RPBE gives a (100)-oriented surface of magnesium metagermanate (space group C2/m, no. 12) (12.4 Å film) an electron affinity χ of 5.07 eV.
PW91 gives CoVZrSi2 (space group I-4m2, no. 119) a density of states N(E) averaged over approximately EF ± 0.4 eV of 0.813 states/eV per atom, a spin polarization around the Fermi energy of 15.58 % and a highest spin moment of any atom of 0.893 μ_B.